UB₄ (space group No. 127) | HSE06, corrected for spin-orbit coupling | formation energy -0.68 eV per atom; vs measured: formation enthalpy = -245.6 kJ/mol, or -0.50909 eV/atom (298 K)
SnCu₂Tl₂S₄ (space group No. 72) | PBE0 | formation energy -0.42 eV per atom